Computed values

Compound; Symmetry; System; Method; Result; measured
orthorhombic ScPtAl; #74; -; DFT (r2SCAN); "calculated density 8.74 g/cm^3; decomposition energy ΔEd (compound minus competing phases) 107 meV/atom; atomisation energy per atom 5.56 eV per atom; N(EF) 0.56 per eV per atom"; -
Ba2CaB6O12; R-3; -; DFT (r2SCAN); "calculated density 3.63 g/cm^3; decomposition energy ΔEd (compound minus competing phases) -10 meV/atom; atomisation energy per atom 6.60 eV per atom"; -
trigonal Ba24Ir(BO3)8P7; #156; -; DFT (r2SCAN); "calculated density 4.91 g/cm^3; decomposition energy ΔEd (compound minus competing phases) 32 meV/atom; atomisation energy per atom 5.52 eV per atom"; -
hexagonal La6IrGa2; #189; -; DFT-PBEsol; "calculated density 7.74 g/cm^3; decomposition energy ΔEd (compound minus competing phases) 26 meV/atom; N(EF) 0.82 per eV per atom"; -
orthorhombic ZnInGa2As3Te; #36; -; r2SCAN+rVV10; "calculated density 5.53 g/cm^3; decomposition energy ΔEd (compound minus competing phases) 53 meV/atom; atomisation energy per atom 3.15 eV per atom"; -
tetragonal Ag4Mg14InSbTe20; #82; -; r2SCAN+rVV10; "calculated density 4.44 g/cm^3; decomposition energy ΔEd (compound minus competing phases) 55 meV/atom; atomisation energy per atom 3.06 eV per atom"; -
monoclinic Na4Mo3As3H; #11; spin polarization neglected; r2SCAN+rVV10; "calculated density 4.82 g/cm^3; atomisation energy per atom 3.44 eV per atom; N(EF) 0.301 per eV per atom"; -
siliceous ferrierite (SiO2); Immm; -; DFT (r2SCAN); "calculated density 1.77 g/cm^3; decomposition energy ΔEd (compound minus competing phases) 19 meV/atom; atomisation energy per atom 6.45 eV per atom"; SiO2 (phase not stated): density 2.65 g/cm³ (crystalline), cohesive energy 6.24 eV per atom (atomization enthalpy at 298 K, from measured heats, thermochemical cycle)
Zr3Pt2CuInSn2; Imm2; -; DFT (r2SCAN); "calculated density 9.43 g/cm^3; decomposition energy ΔEd (compound minus competing phases) 13 meV/atom; atomisation energy per atom 5.45 eV per atom"; -
trigonal barium zincate; #152; -; DFT-PBEsol; "calculated density 5.92 g/cm^3; decomposition energy ΔEd (compound minus competing phases) -11 meV/atom"; -
cubic Sc4CO3; #221; -; DFT (r2SCAN); "calculated density 4.37 g/cm^3; decomposition energy ΔEd (compound minus competing phases) 28 meV/atom; atomisation energy per atom 6.72 eV per atom; N(EF) 0.29 per eV per atom"; -
rhombohedral Sr7Nb6O21; #148; -; DFT (r2SCAN); "calculated density 5.54 g/cm^3; decomposition energy ΔEd (compound minus competing phases) -2 meV/atom; atomisation energy per atom 6.44 eV per atom; N(EF) 0.12 per eV per atom"; -
ZrBr3; Fddd; -; r2SCAN+rVV10; "calculated density 4.65 g/cm^3; decomposition energy ΔEd (compound minus competing phases) 23 meV/atom; atomisation energy per atom 4.17 eV per atom"; ZrBr3 (hexagonal, P63/mcm): density 4.52 g/cm³
ScAlO3; R-3; -; DFT (r2SCAN); "calculated density 3.97 g/cm^3; atomisation energy per atom 6.74 eV per atom"; ScAlO3 (perovskite, Pnma): density 4.28 g/cm³
2H-YCuO2; #194; -; optB86b-vdW; "calculated density 4.99 g/cm^3; decomposition energy ΔEd (compound minus competing phases) 10 meV/atom"; -
tetragonal Mn3Ge; #139; -; DFT (r2SCAN); "calculated density 7.68 g/cm^3; decomposition energy ΔEd (compound minus competing phases) -3 meV/atom; atomisation energy per atom 3.55 eV per atom; N(EF) 0.48 per eV per atom"; -